DFT results

Formula, Space group, System, Functional, Remark, Average DOS within approximately ±0.4 eV of the Fermi level [states/eV per atom]
ordered Hf0.5Ti0.5GeSi, No. 5, -, RPBE, -, 0.338
Hf2Au3In3, No. 115, -, DFT (PBE), -, 0.586
alpha-tin, -, "Ga substitutional (Ga_Sn), substituted fraction x = 1/32", DFT-LDA, doubtful, 0.132
C15 Mg2La, -, "neutral Mg self-interstitial (Mg_i), 24-atom supercell", DFT (r2SCAN), -, 0.812